Simulation summary

clean Nb(110), ordered monolayer of the phosphonic acid C6H7O3P (R-PO(OH)2 → RPO3H* + ½ H2, R = phenyl), packing density 5.21 molecules/nm², 2 per supercell
functional: r2SCAN+rVV10 on rev-vdW-DF2 geometries
remark: this kind of calculation missed its lab check; such changes were mostly too negative; a packing that reacted further is lower, so the layer may not last
Φ_coated − Φ_uncoated: -2.88 eV